DFT results

* alpha-aluminium oxide, carbon substituting for oxygen adjacent to magnesium substituting for aluminum, charge 0, spin 1/2, about C1 symmetry, nucleus: Al with 5 O at 1.79 to 2.06 Å and 1 C at 2.00 Å, 2.0 Å from the atom with the most spin: PBEsol on HSE06 geometries (remark: the sign means little, as η is near 1) ²⁷Al quadrupolar coupling constant -6.75 MHz
* wurtzite aluminium nitride in P63mc, calcium substituting for aluminum adjacent to hafnium substituting for aluminum, charge -1, spin 1/2, about C1 symmetry, nucleus: Al with 4 N at 1.89 to 1.92 Å, 2.99 Å from the atom with the most spin: DD-PBE0 on HSE06 geometries ²⁷Al quadrupolar coupling constant -1.84 MHz, N↑ − N↓ in the atom's Voronoi cell 0.111 electrons